Computed values

Q: What does r²SCAN+rVV10 give for the (110) surface plane of C$_2$H$_6$N$_4$O$_4$PRb (#43) (H termination above O (out of O$_2$H$_2$), N, C (out of CH), H, H (out of CH), H, ON, OH$_2$ (out of O$_2$H$_2$), 2 N and O)?
A: The height of occupied surface states above the valence-band maximum (VBM) is 0.38 eV, the onset of empty surface states below the bulk CB edge is 0.30 eV and the mean tensile surface stress (τ$_{11}$ + τ$_{22}$)/2 is 0.2 N/m.

Task: estimate the r2SCAN result for the (331) surface of cubic Sr2Si (Fm-3m) (ending in Sr over Si).
Answer: height of occupied surface states above the valence-band maximum (VBM) 0.16 eV and mean tensile surface stress (τ$_{11}$ + τ$_{22}$)/2 0.6 N/m

Task: estimate the r²SCAN+U result for the (110) surface plane of Mn1 O4 V2 (#88) (half a plane of Mn termination above 2 O).
Answer: height of occupied surface states above the valence-band maximum (VBM) 0.30 eV and mean tensile surface stress (τ$_{11}$ + τ$_{22}$)/2 0.7 N/m

Task: estimate the r2SCAN result for the (10$\bar{1}$) surface plane of La2 O5 Si1 (#14) (O termination above 2 O).
Answer: height of occupied surface states above the valence-band maximum (VBM) 0.21 eV, onset of empty surface states below the bulk CB edge 0.23 eV and mean tensile surface stress (τ$_{11}$ + τ$_{22}$)/2 1.4 N/m

Q: What does r2SCAN give for the (100) surface plane of O2 Te1 (#5) (O termination above Te)?
A: The height of occupied surface states above the valence-band maximum (VBM) is 0.23 eV and the mean tensile surface stress (τ$_{11}$ + τ$_{22}$)/2 is 0.7 N/m.

Q: What does r2SCAN give for the (121) surface plane of Al1 S3 Y1 (#62) (3 S termination above S)?
A: The height of occupied surface states above the valence-band maximum (VBM) is 0.42 eV and the mean tensile surface stress (τ$_{11}$ + τ$_{22}$)/2 is 1.0 N/m.

Q: What does r²SCAN+rVV10 give for the (001) surface of K2OsCOBr5 (Pnma) (ending in O over Br, C, Br, Br and 2 K)?
A: The height of occupied surface states above the valence-band maximum (VBM) is 0.15 eV and the mean tensile surface stress (τ$_{11}$ + τ$_{22}$)/2 is 0.0 N/m.

Q: What does r2SCAN give for the (011) surface plane of Nd3 O7 Ta1 (#20) (O termination above O, O and 2 O) (remark: 4f levels left out)?
A: The height of occupied surface states above the valence-band maximum (VBM) is 0.22 eV and the mean tensile surface stress (τ$_{11}$ + τ$_{22}$)/2 is 2.0 N/m.

Q: What does r²SCAN+rVV10 give for the (001) surface plane of Cl5 Pa1 (#15) (Cl termination above Cl and PaCl)?
A: The height of occupied surface states above the valence-band maximum (VBM) is 0.17 eV and the mean tensile surface stress (τ$_{11}$ + τ$_{22}$)/2 is 0.0 N/m.

Task: estimate the r²SCAN+U result for the (001) surface plane of F3 O1 W1 (#19) (half a plane of F termination above W, OF, OF, W, 4 F and W).
Answer: height of occupied surface states above the valence-band maximum (VBM) 0.56 eV and mean tensile surface stress (τ$_{11}$ + τ$_{22}$)/2 -0.1 N/m

Task: estimate the r2SCAN result for the (001) surface of sillimanite (Al2SiO5) (Pnma) (ending in AlSiO2 over 2 O).
Answer: height of occupied surface states above the valence-band maximum (VBM) 0.63 eV and mean tensile surface stress (τ$_{11}$ + τ$_{22}$)/2 -2.3 N/m

Q: What does r2SCAN give for the (112) surface plane of O4 Rb1 Re1 (#88) (O termination above O and O)?
A: The height of occupied surface states above the valence-band maximum (VBM) is 0.17 eV and the mean tensile surface stress (τ$_{11}$ + τ$_{22}$)/2 is 0.1 N/m.

Task: estimate the r2SCAN result for the (10-11) surface of Sc2O3 (R-3c) (ending in O over Sc).
Answer: height of occupied surface states above the valence-band maximum (VBM) 0.77 eV and mean tensile surface stress (τ$_{11}$ + τ$_{22}$)/2 -0.4 N/m

Task: estimate the r2SCAN result for the (001) surface plane of Ca3 N3 V1 (#63) (Ca3 N3 V1 termination above Ca3 N3 V1).
Answer: height of occupied surface states above the valence-band maximum (VBM) 0.39 eV and mean tensile surface stress (τ$_{11}$ + τ$_{22}$)/2 1.5 N/m

Q: What does r2SCAN give for the (110) surface plane of defect zinc-blende Si$_3$P$_4$ (half a plane of SiP$_2$ termination above P)?
A: The height of occupied surface states above the valence-band maximum (VBM) is 0.20 eV and the mean tensile surface stress (τ$_{11}$ + τ$_{22}$)/2 is 1.9 N/m.

Q: What does r2SCAN give for the (010) surface of MgNi4O5(O2)2 (P2/c) (ending in 2 O over 2 O and Mg)?
A: The height of occupied surface states above the valence-band maximum (VBM) is 0.15 eV and the mean tensile surface stress (τ$_{11}$ + τ$_{22}$)/2 is -0.7 N/m.